Simulation summary

W_Hf substitutional defect in amorphous Hf41Si11N48 (mean of the per-site values) was studied in RPBE on r2SCAN geometries (remark: not checked against measurements; a learned potential made the glass; sites were chosen for an easy hop of the host's atom), where its binding energy of the solute–V_Hf pair at neighbouring sites (positive = bound) equals -0.28 eV.